First-principles data

* wurtzite AlN in P63mc, C on N's site next to interstitial H, in its lowest form at each charge: HSE (remark: the pair may not be bound; not checked against measurements) formation energy relative to the unstrained crystal at -1.5% hydrostatic volume strain, charge -2, Fermi energy at the valence band edge 172 meV, formation energy relative to the unstrained crystal at +1.5% hydrostatic volume strain, charge -2, Fermi energy at the valence band edge -173 meV, change in defect formation energy at -2% biaxial strain in the (001) plane for charge state -2, with the Fermi level at the VBM 608 meV, change in defect formation energy at +2% biaxial strain in the (001) plane for charge state -2, with the Fermi level at the VBM -665 meV, formation enthalpy change of the defect in charge state -2 with uniaxial loading along [100] to -1% strain, preferred orientation, Fermi energy at the valence-band edge 117 meV, formation enthalpy change of the defect in charge state -2 with uniaxial loading along [100] to +1% strain, preferred orientation, Fermi energy at the valence-band edge -122 meV